We ran ωB97M-V/SMD//B3LYP-D4 on the aqueous reaction Si(NH2)2NH(SiH2NH)3 (ring cluster model of silicon nitride) + HF2⁻ with Si–N cleavage at Si(NH2)2-NH (plus 3 explicit H2O, etchant conc. 1 M, proceeding associatively) (remark: this method missed its lab check; probably overstates the barrier, as another protonated group would leave first; ωB97M-V's Si-N barriers are far below those from measured etch rates) and found that its gas-phase electronic term ΔE‡_gas of the Gibbs energy of activation at 25 °C is 84.4 kJ mol⁻¹, its implicit-solvent correction to the activation free energy at 25 °C is -7.9 kJ mol⁻¹, its ΔZPVE term in ΔG‡ (25 °C) is -13.0 kJ mol⁻¹, its thermal enthalpy component of the free energy barrier at 25 °C is -2.6 kJ mol⁻¹ and its −TΔS contribution to ΔG‡ at 25 °C is 3.4 kJ mol⁻¹.
We ran ωB97M-V/SMD//B3LYP-D4 on the Si-Si bond oxidation of Si(OH)3-Si(SiH3)(GeH3)2 (SiGe cluster model) by peracetic acid in aqueous solution (stepwise oxidative pathway, 1 M etchant, 3 added explicit waters) (remark: this method missed its lab check) and found that its gas-phase electronic term ΔE‡_gas of the Gibbs energy of activation at 25 °C is 3.8 kJ mol⁻¹, its implicit-solvent correction to the activation free energy at 25 °C is 1.5 kJ mol⁻¹, its ΔZPVE term in ΔG‡ (25 °C) is 3.2 kJ mol⁻¹, its thermal enthalpy component of the free energy barrier at 25 °C is -3.6 kJ mol⁻¹ and its −TΔS contribution to ΔG‡ at 25 °C is 65.7 kJ mol⁻¹.
We ran ωB97M-V/SMD//B3LYP-D4 on the aqueous cleavage of the Si-N bond of Si(NH2)2(OH)-NHSiH3 (a cluster model of silicon nitride) by acid hydrolysis with H3O⁺ (4 further explicit waters, etchant at 1 mol/L, associative path) (remark: this method missed its lab check; probably overstates the barrier, as another protonated group would leave first; ωB97M-V's Si-N barriers are far below those from measured etch rates) and found that its gas-phase electronic term ΔE‡_gas of the Gibbs energy of activation at 25 °C is 70.7 kJ mol⁻¹, its implicit-solvent correction to the activation free energy at 25 °C is -1.5 kJ mol⁻¹, its ΔZPVE term in ΔG‡ (25 °C) is -11.9 kJ mol⁻¹, its thermal enthalpy component of the free energy barrier at 25 °C is -5.9 kJ mol⁻¹ and its −TΔS contribution to ΔG‡ at 25 °C is 12.9 kJ mol⁻¹.
We ran ωB97M-V/SMD//B3LYP-D4 on the aqueous cleavage of the Si-B bond of SiH2(OH)-BH3⁻ (a cluster model of boron-doped silicon) by water (helped by NH3) (with 3 extra water molecules treated explicitly, 1 mol L⁻¹ etchant, direct pathway involving no adduct) (remark: this method missed its lab check) and found that its gas-phase electronic term ΔE‡_gas of the Gibbs energy of activation at 25 °C is 18.6 kJ mol⁻¹, its implicit-solvent correction to the activation free energy at 25 °C is 79.2 kJ mol⁻¹, its ΔZPVE term in ΔG‡ (25 °C) is 0.3 kJ mol⁻¹, its thermal enthalpy component of the free energy barrier at 25 °C is -2.5 kJ mol⁻¹ and its −TΔS contribution to ΔG‡ at 25 °C is 53.2 kJ mol⁻¹.
When the cleavage of the Si–O bond in the Sn silicate model cluster SiF3-OSn(OH)3 by aqueous HF in the presence of H3O⁺ (explicit solvation by 3 extra waters, 1 molar etchant in preassociated form, associative channel) is calculated with ωB97M-V/SMD//B3LYP-D4 (remark: this method missed its lab check; the metal has fewer neighbors than in many solids, so may react far more easily than its film; the metal may hold too few waters; forms with a further bridge, which can be much lower, were left out), the gas-phase electronic term ΔE‡_gas of the Gibbs energy of activation at 25 °C is 43.2 kJ mol⁻¹, the implicit-solvent correction to the activation free energy at 25 °C is -11.0 kJ mol⁻¹, the ΔZPVE term in ΔG‡ (25 °C) is -0.7 kJ mol⁻¹, the thermal enthalpy component of the free energy barrier at 25 °C is -0.5 kJ mol⁻¹ and the −TΔS contribution to ΔG‡ at 25 °C is -0.4 kJ mol⁻¹.
We ran ωB97M-V/SMD//B3LYP-D4 on the reaction of the HF2⁻ anion with SiF3–NHCH3 (model compound for SiCN) that cleaves the Si–N linkage in water (plus 3 explicit H2O, etchant conc. 1 M, proceeding associatively) (remark: this method missed its lab check; ωB97M-V's Si-N barriers are far below those from measured etch rates) and found that its gas-phase electronic term ΔE‡_gas of the Gibbs energy of activation at 25 °C is 2.5 kJ mol⁻¹, its implicit-solvent correction to the activation free energy at 25 °C is 71.6 kJ mol⁻¹, its ΔZPVE term in ΔG‡ (25 °C) is -9.4 kJ mol⁻¹, its thermal enthalpy component of the free energy barrier at 25 °C is 2.0 kJ mol⁻¹ and its −TΔS contribution to ΔG‡ at 25 °C is -7.0 kJ mol⁻¹.
When hydrolysis of the Al–As bond in the AlAs cluster model Al(OH)2(H2O)-AsH2 by H2O in aqueous solution (pure-water hydrolysis, 3 explicit water molecules added) is calculated with ωB97M-V/SMD//B3LYP-D4 (remark: this method missed its lab check; the metal has fewer neighbors than in many solids, so may react far more easily than its film; the metal may hold too few waters; ωB97M-V's barriers on metals are below measured ones), the gas-phase electronic term ΔE‡_gas of the Gibbs energy of activation at 25 °C is 107.7 kJ mol⁻¹, the implicit-solvent correction to the activation free energy at 25 °C is -70.0 kJ mol⁻¹, the ΔZPVE term in ΔG‡ (25 °C) is -4.2 kJ mol⁻¹, the thermal enthalpy component of the free energy barrier at 25 °C is -2.1 kJ mol⁻¹ and the −TΔS contribution to ΔG‡ at 25 °C is 5.3 kJ mol⁻¹.
When the wet-etch step in which HF in water breaks the Ti-O bond of the TiO2 cluster model Ti(OH)2F-OTi(OH)3 (3 additional explicit water molecules, 1 M etchant, pathway in which the metal first binds the incoming group) is calculated with ωB97M-V/SMD//B3LYP-D4 (remark: this method missed its lab check; the metal has fewer neighbors than in many solids, so may react far more easily than its film; the metal may hold too few waters; ωB97M-V's barriers on metals are below measured ones; forms with a further bridge, which can be much lower, were left out), the gas-phase electronic term ΔE‡_gas of the Gibbs energy of activation at 25 °C is 110.5 kJ mol⁻¹, the implicit-solvent correction to the activation free energy at 25 °C is -70.3 kJ mol⁻¹, the ΔZPVE term in ΔG‡ (25 °C) is 5.8 kJ mol⁻¹, the thermal enthalpy component of the free energy barrier at 25 °C is -3.6 kJ mol⁻¹ and the −TΔS contribution to ΔG‡ at 25 °C is 6.5 kJ mol⁻¹.
We ran ωB97M-V/SMD//B3LYP-D4 on the aqueous oxidation of the Si-H bond of Si-H at a corner of a ten-atom cage cut from silicon and capped with H, as on a (111) face (a cluster model of silicon) by H2SO5 (+3 explicit H2O, [preassociated etchant] = 1 M, one-step oxidation) (remark: this method missed its lab check; B3LYP-D4 and ωB97M-V disagree, so the saddle may be misplaced; probably too high, as this functional overestimates saddles with a long O-O bond) and found that its gas-phase electronic term ΔE‡_gas of the Gibbs energy of activation at 25 °C is 94.1 kJ mol⁻¹, its implicit-solvent correction to the activation free energy at 25 °C is 3.1 kJ mol⁻¹, its ΔZPVE term in ΔG‡ (25 °C) is -10.8 kJ mol⁻¹, its thermal enthalpy component of the free energy barrier at 25 °C is 4.6 kJ mol⁻¹ and its −TΔS contribution to ΔG‡ at 25 °C is 45.8 kJ mol⁻¹.
We ran ωB97M-V/SMD//B3LYP-D4 on H3O⁺-mediated Si–O bond hydrolysis in Si(CH3)(OH)2–OSiH3 (low-k SiCOH cluster model) in aqueous solution (plus 4 explicit H2O, etchant conc. 1 M, proceeding associatively) (remark: this method missed its lab check; probably too high, as the hydronium must stay beside the bond) and found that its gas-phase electronic term ΔE‡_gas of the Gibbs energy of activation at 25 °C is -17.7 kJ mol⁻¹, its implicit-solvent correction to the activation free energy at 25 °C is 38.8 kJ mol⁻¹, its ΔZPVE term in ΔG‡ (25 °C) is 4.5 kJ mol⁻¹, its thermal enthalpy component of the free energy barrier at 25 °C is -4.1 kJ mol⁻¹ and its −TΔS contribution to ΔG‡ at 25 °C is 61.7 kJ mol⁻¹.
When the rupture of the Si–N linkage upon OH⁻ attack on Si(NH2)3–NH2 (a molecular model of silicon nitride) in aqueous media (plus 2 explicit H2O, etchant conc. 1 M, proceeding associatively) is calculated with ωB97M-V/SMD//B3LYP-D4 (remark: this method missed its lab check; ωB97M-V's Si-N barriers are far below those from measured etch rates), the gas-phase electronic term ΔE‡_gas of the Gibbs energy of activation at 25 °C is -39.6 kJ mol⁻¹, the implicit-solvent correction to the activation free energy at 25 °C is 48.3 kJ mol⁻¹, the ΔZPVE term in ΔG‡ (25 °C) is 11.0 kJ mol⁻¹, the thermal enthalpy component of the free energy barrier at 25 °C is -3.1 kJ mol⁻¹ and the −TΔS contribution to ΔG‡ at 25 °C is 54.7 kJ mol⁻¹.
We ran ωB97M-V/SMD//B3LYP-D4 on the aqueous cleavage of the Ge-Ge bond of GeH3-GeH3 (a cluster model of germanium) by NH2O⁻ (3 further explicit waters, etchant at 1 mol/L, direct path with no adduct) (remark: this method missed its lab check; ωB97M-V's barriers for Ge and SiGe are far above those from measured etch rates) and found that its gas-phase electronic term ΔE‡_gas of the Gibbs energy of activation at 25 °C is 8.5 kJ mol⁻¹, its implicit-solvent correction to the activation free energy at 25 °C is 65.4 kJ mol⁻¹, its ΔZPVE term in ΔG‡ (25 °C) is -6.0 kJ mol⁻¹, its thermal enthalpy component of the free energy barrier at 25 °C is 1.7 kJ mol⁻¹ and its −TΔS contribution to ΔG‡ at 25 °C is 44.5 kJ mol⁻¹.